NH2/NH-terminated amorphous Si3N4 (4.3 NH2/nm², 4.3 NH/nm²), tris(dimethylamino)silane adsorbed, 1.16 nm² cell; rev-vdW-DF2//r2SCAN+rVV10 (remark: not checked against measurements; one patch of a glass that a learned potential made; the reference surface relaxed to a lower form; the slab has a lower form); molecular adsorption energy (negative if bound): -0.71 eV
clean (110) facet of W, HfCl4 adsorbed on a full inhibitor layer of CF3COOH (bound by CF3COOH → C2OF3* + O* + ½ H2; 3.4 per nm²), less one molecule per cell,, 1.48 nm² cell; optB88-vdW//r2SCAN+rVV10 (remark: not checked against measurements); molecular adsorption energy (negative if bound): -1.23 eV
SiOCH model surface of methylated a-SiO2 (2.8 Si-CH3/nm², 1.4 OH/nm²), tricarbonyl(trimethylenemethane)ruthenium adsorbed on a full inhibitor layer of 1,3-dimethylimidazol-2-ylidene (bound by IMe + H* → C5H9N2*; 0.7 per nm²), 1.45 nm² cell; r2SCAN+rVV10 (remark: not checked against measurements; one patch of a glass that a learned potential made; the slab may have a lower form); molecular adsorption energy (negative if bound): -0.55 eV
clean (0001) facet of Ru, dicarbonyl(cyclopentadienyl)cobalt adsorbed on a full inhibitor layer of acetylacetone (enol) (bound by Hacac → C5H7O2* + ½ H2; 2.5 per nm²), 1.57 nm² cell; r2SCAN+rVV10 (remark: not checked against measurements; it binds more strongly between the inhibitors); molecular adsorption energy (negative if bound): -0.75 eV
non-crystalline Al2O3 with 7.2 surface OH groups per square nanometer, MoF6 adsorbed on a full inhibitor layer of acetic acid (bound by AcOH + OH* → C2H3O2* + H2O; 5.4 per nm²), less one molecule per cell,, 1.11 nm² cell; HSE06-D3(BJ)//r2SCAN+rVV10 (remark: not checked against measurements; one patch of a glass that a learned potential made; the reference layer relaxed to a lower form; the slab has a lower form); molecular adsorption energy (negative if bound): -0.54 eV
non-crystalline HfO2 with 6.7 surface OH groups per square nanometer, trichloro(propyl)silane adsorbed, 1.19 nm² cell; optB88-vdW//r2SCAN+rVV10 (remark: not checked against measurements; includes a rearrangement of the surface; one patch of a glass that a learned potential made); molecular adsorption energy (negative if bound): -0.93 eV
pristine TiN(100), bis(tert-butylimido)bis(dimethylamido)molybdenum adsorbed on a full inhibitor layer of acetic acid (bound by AcOH → C2H3O2* + ½ H2; 5.6 per nm²), 1.78 nm² cell; optB88-vdW//r2SCAN+rVV10 (remark: not checked against measurements; its electronic state is in doubt); molecular adsorption energy (negative if bound): -0.82 eV
bare Mo(110), benzoic acid adsorbed, 1.12 nm² cell; rev-vdW-DF2//r2SCAN+rVV10 (remark: this method missed its lab check on desorption); molecular adsorption energy (negative if bound): -3.78 eV